Calculated properties

IrAl (CsCl-type) (100) plane, Ir-terminated, no roughness or adsorbates, primitive surface cell | PBEsol + SOC + Boltzmann transport (remark: the same calculation in r2SCAN missed its lab check on pure metals) | diffuseness 1 - p of electron scattering (share of drift momentum lost, 0 if specular): 0.030 | added resistivity times thickness per surface of a thick film: 1.53 μΩ cm nm | diffuseness 1 - p of electron scattering (share of drift momentum lost, 0 if specular) (before relaxation): 0.031 | added resistivity times thickness per surface of a thick film (if it were fully diffuse): 50.92 μΩ cm nm